1. Ge(100)-(2×1), with one H on each dimer atom, etch step (*Ge)2(*GeH)Ge(NH2) + HCl(g) → (*Ge)2GeCl(NH2) + *GeH2 (HCl breaking the Ge-Ge dimer bond), 1.28 nm² cell: transition-state theory on HSE06-D3(BJ)//r²SCAN+rVV10 with a ωB97M-V cluster correction (remark: r2SCAN+rVV10 missed its lab check on barriers; a higher saddle may lie on the way) log10 of the forward rate per vacant site (s⁻¹) from the gas at a reactant partial pressure of 1 Torr and 250 °C -7.4, log10 of the forward rate per vacant site (s⁻¹) from the gas at a reactant partial pressure of 1 Torr and 600 °C -3.2
2. Si(111) with one F on each top Si atom, etch step (*Si)3Si• + PF5(g) → (*Si)3SiF + PF4(g) (the dangling bond taking F from PF5), 1.15 nm² cell: transition-state theory on HSE06-D3(BJ)//r²SCAN+rVV10 (remark: this method missed its lab check on barriers; a structure isn't fully relaxed; semilocal DFT tends to lower or remove radicals' barriers) base-10 logarithm of the forward rate per unoccupied site in s⁻¹, from the gas at 1 Torr, 25 °C -13.0, base-10 logarithm of the forward rate per unoccupied site in s⁻¹, from the gas at 1 Torr, 250 °C -6.8, base-10 logarithm of the forward rate per unoccupied site in s⁻¹, from the gas at 1 Torr, 600 °C -3.3
3. a-SiO2 with 4.1 F/nm², etch step (*O)2SiF2 + CF3(g) → (*O)SiF2(CF3) + *O• (CF3• breaking the Si-O back bond, from the Si side; once the site has reacted with 1 HF), at a site where one Si atom starts bonded to F at 1.56, F at 1.57, O at 1.60, O at 1.60 Å, 1.45 nm² cell: transition-state theory on HSE06-D3(BJ)//r²SCAN+rVV10 with a CCSD(T) cluster correction (remark: this method missed its lab check on barriers; one patch of a glass that a learned potential made; one site of one small amorphous model; semilocal DFT tends to lower or remove radicals' barriers; the surface is metastable, as it has a lower form) base-10 logarithm of the forward rate per unoccupied site in s⁻¹, from the gas at 1 Torr, 25 °C -45.0, base-10 logarithm of the forward rate per unoccupied site in s⁻¹, from the gas at 1 Torr, 250 °C -24.9, base-10 logarithm of the forward rate per unoccupied site in s⁻¹, from the gas at 1 Torr, 600 °C -13.9, log10 of the surface reaction rate constant in s⁻¹ at 25 °C, from the adsorbed state -37.1, log10 of the surface reaction rate constant in s⁻¹ at 250 °C, from the adsorbed state -16.1
4. fluorinated α-Al2O3(0001), with 15.3 F per nm², ligand transfer F* + TiCl4 → Cl* + TiFCl3, which hands Cl to a top Al atom (originally bonded to 3 O and 3 F; already with 1 Cl in place of as many F), 1.37 nm² cell: transition-state theory on ωB97M-V//r²SCAN+rVV10 (remark: r2SCAN+rVV10 missed its lab check on barriers; a higher saddle may lie on the way; a surface atom is also pulled from its site; the products lie above the transition state) base-10 logarithm of the forward rate per unoccupied site in s⁻¹, from the gas at 1 Torr, 150 °C -18.8, base-10 logarithm of the forward rate per unoccupied site in s⁻¹, from the gas at 1 Torr, 250 °C -14.7, base-10 logarithm of the forward rate per unoccupied site in s⁻¹, from the gas at 1 Torr, 350 °C -11.8, log10 of the surface reaction rate constant in s⁻¹ at 150 °C, from the adsorbed state -11.8, log10 of the surface reaction rate constant in s⁻¹ at 250 °C, from the adsorbed state -7.0, log10 of the surface reaction rate constant in s⁻¹ at 350 °C, from the adsorbed state -3.7
5. (0001) surface of β-Si3N4 covered with NH2 (6.0 nm⁻²) and NH (6.0 nm⁻²), reaction N-SiH(NMe2)2* + N → N-SiH(NMe2)(NMeCH2)* + NH (hydrogen abstraction by a radical; following N-H* + SiH(NMe2)3 → N-SiH(NMe2)2* + HNMe2; the grafted Si is bonded to one NH of the surface), 1.50 nm² cell: transition-state theory on RPBE//r²SCAN+rVV10 (remark: not checked against measurements) log10 of the gas-surface reaction rate per available site (s⁻¹) at a reactant partial pressure of 1 Torr and 100 °C 0.7, log10 of the gas-surface reaction rate per available site (s⁻¹) at a reactant partial pressure of 1 Torr and 200 °C 1.6, log10 of the gas-surface reaction rate per available site (s⁻¹) at a reactant partial pressure of 1 Torr and 300 °C 2.2, log10 of the gas-surface reaction rate per available site (s⁻¹) at a reactant partial pressure of 1 Torr and 400 °C 2.6
6. otherwise H-covered 3C-SiC(001)-2×1, reaction PH3(g) → PH2* + H* (dissociative adsorption) at the two atoms of one dimer (bare Si and bare Si), 1.52 nm² cell: transition-state theory on RPBE//r²SCAN+rVV10 (remark: r2SCAN+rVV10 missed its lab check on barriers) log10 of the rate in s⁻¹ per unoccupied site for gas-phase reactant at 1 Torr crossing the barrier at 1100 °C 2.3, log10 of the rate in s⁻¹ per unoccupied site for gas-phase reactant at 1 Torr crossing the barrier at 1350 °C 2.4, log10 of the rate in s⁻¹ per unoccupied site for gas-phase reactant at 1 Torr crossing the barrier at 1600 °C 2.4, log10 of the surface reaction rate constant in s⁻¹, starting from the adsorbed state, at 1100 °C 11.4
7. bare anatase TiO2(001), etch step CH2F2(g) → CH2 (on 2 O) + 2 F (each on 1 Ti), with the surface's Ti-O and Ti-O parted (CH2F2 breaking its C-F bond), 1.28 nm² cell: transition-state theory on r²SCAN+rVV10 (remark: not checked against measurements; the surface is metastable, as it has a lower form) base-10 logarithm of the forward rate per unoccupied site in s⁻¹, from the gas at 1 Torr, 25 °C 0.3, base-10 logarithm of the forward rate per unoccupied site in s⁻¹, from the gas at 1 Torr, 250 °C 0.5, base-10 logarithm of the forward rate per unoccupied site in s⁻¹, from the gas at 1 Torr, 600 °C 0.8, log10 of the surface reaction rate constant in s⁻¹ at 25 °C, from the adsorbed state 0.8, log10 of the surface reaction rate constant in s⁻¹ at 250 °C, from the adsorbed state 5.8, log10 of the surface reaction rate constant in s⁻¹ at 600 °C, from the adsorbed state 8.5
8. Si0.5Ge0.5(100)-(2×1), with one H on each dimer atom, etch step (*Ge)(*Si)(*SiH)GeF + HF(g) → (*Si)(*SiH)GeF2 + *GeH (HF breaking the Ge-Ge back bond), at the Ge that starts bonded to F at 1.77, Si at 2.40, Si at 2.47 and Ge at 2.44 Å, whose 2.44 Å bond breaks, 1.22 nm² cell: transition-state theory on rev-vdW-DF2//r²SCAN+rVV10 (remark: r2SCAN+rVV10 missed its lab check on barriers; one random arrangement of the alloy) log10 of the forward rate per vacant site (s⁻¹) from the gas at a reactant partial pressure of 1 Torr and 25 °C -16.0, log10 of the forward rate per vacant site (s⁻¹) from the gas at a reactant partial pressure of 1 Torr and 250 °C -8.0, log10 of the forward rate per vacant site (s⁻¹) from the gas at a reactant partial pressure of 1 Torr and 600 °C -3.6, log10 k (k in s⁻¹, reaction from the adsorbed state, 25 °C) -14.0, log10 k (k in s⁻¹, reaction from the adsorbed state, 250 °C) -2.7, log10 k (k in s⁻¹, reaction from the adsorbed state, 600 °C) 3.3